## Sb2CO5 (Imm2), under 3 GPa pressure
PBE+D3(BJ) results
calculated electronic band gap: 1.08 eV